Calculated properties

When SnPb4MgS6 [P2/m, no. 10] is calculated with LDA, the atomic volume is 23.8 Å^3/atom.
We ran GGA-PBE on the (010) surface of H-LaBO3 [P21/m] (10.3 Å film) and found that its electron affinity is 2.53 eV.
We ran GGA-PBEsol on W3Ge2Si4(010) [C2/m, no. 12] (6.9-Å-thick slab) and found that its E_vac − E_F is 4.41 eV.
When a two-dimensional (2D) nanosheet of HfSSe [P21/m, no. 11] (2L) is calculated with PBE+D3(BJ), the VBM depth below vacuum is 5.76 eV.
When ordered Sn0.5Si0.5O2 [I41/amd, no. 141] is calculated with GGA-PBEsol, the calculated band-gap energy is 2.24 eV.
When the (100) surface of NiAgCu2 [I-4m2] (7.4 Å film) is calculated with r²SCAN, the density of states within about 0.2 eV of the Fermi energy is 0.550 states/eV per atom.
When GeSi2N4(010) [P21/m, no. 11] (5.9-Å-thick slab) is calculated with PBE0@PBE, the VBM depth below vacuum is 7.45 eV.
We ran optB88-vdW on Zr2HfN3(010) [C2/m, no. 12] (14.4-Å-thick slab) (remark: doubtful: it includes the strain energy of another functional's geometry) and found that its surface energy γ is 3.05 J/m2.
We ran GGA-PBE on mercuric selenide [P3221, no. 154] and found that its calculated widest DOS gap near the Fermi level E_F is 1.120 eV and its calculated E_gap (HOMO-LUMO) is 1.120 eV. As measured, HgSe (F-43m) has a band gap of 0.0 eV (zero-gap material).
When zirconium(IV) chloride [P2/c, no. 13] is calculated with HSE06@PBE, the calculated band-gap energy is 5.15 eV.
When Cu3Au-type PtCu3(111) (8.5-Å-thick slab) is calculated with MEAM (force field), the surface energy γ is 1.37 J/m2.
We ran PW91 on the (100) surface of HfTiGe2Si2 [C2] (8.7 Å film) and found that its calculated band-gap energy is 0.00 eV.
When NiPd(11-20) [P-6m2, no. 187] (8.0-Å-thick slab) is calculated with MACE-MPA-0 (machine-learned potential), the surface energy γ is 1.61 J/m2.
We ran r²SCAN on the neutral oxygen vacancy (site 3 of 4) in ZnMnO2 [P1, no. 1] (calculated in a cell of 32 atoms) and found that its total spin moment m_s of the cell is 0.000 μB and its maximum site-projected spin moment is 3.940 μB.
We ran LDA on the (110) surface of IrMn [P4/mmm] (3.7 Å film) and found that its average nearest-neighbor distance is 2.556 Å, its film thickness measured between the outermost atomic centers is 1.976 Å and its shortest nearest-neighbor distance is 2.545 Å.
We ran r²SCAN on the (110) surface of chalcopyrite CuInSe2 [I-42d] (6.1 Å film) and found that its electron affinity is 4.36 eV. Experiment gives CuInSe2 (chalcopyrite, I-42d) an electron affinity of 4.58 eV (300 K).
We ran LDA on lanthanum on the magnesium site (site 1 of 2) in Zn2MgO3 [P3m1, no. 156] (sublattice concentration 1/6) (remark: doubtful: it includes the strain energy of another functional's geometry) and found that its substitutional energy is 0.54 eV.
When the (100) surface of Ag2Se [P212121] (6.7 Å film) is calculated with CHGNet 0.3.0+D3(BJ) (machine-learned potential), the surface energy γ is 0.51 J/m2.
When a neutral lithium antisite on the selenium site in ordered Li2Se0.25S0.75 [Pm-3m, no. 221] (48-atom supercell, referenced to the pure elements) is calculated with GGA-PBE, the formation enthalpy is 6.47 eV.
We ran PET-MAD-S 1.6 (machine-learned potential) on Si3Ge2Sn(100) [Imm2, no. 44] (6.0 Å thick hydrogen-passivated film) and found that its surface formation energy with respect to the bulk and H2 molecules is 0.337 J/m2.
We ran MACE-MPA-0 (machine-learned potential) on Si8Ge7C [F-43m, no. 216] and found that its alloy formation enthalpy from the F-43m parent compounds SiC and SiGe is 148.5 meV/atom, its VRH Poisson's ratio is 0.272, its empirically estimated Vickers hardness is 5.508 GPa, its aggregate compressional wave velocity V_P is 5.525 km/s, its transverse acoustic velocity v_T in polycrystalline form is 3.093 km/s and its Debye temperature from elastic constants is 375.9 K.
We ran GGA-PBEsol on the (100) surface of BaHCl [P4/nmm] (6.5 Å film) and found that its electron affinity is 1.28 eV.
We ran LDA on InKS2(11-20) [R-3m, no. 166] (7.8-Å-thick slab) and found that its VBM depth below vacuum is 5.27 eV.
When cobalt on the copper site (next to 4 Al and 4 Cu) in β1-AlCu3 (sublattice concentration 1/24) is calculated with SevenNet-l3i5 (machine-learned potential), the substitutional energy is 0.15 eV.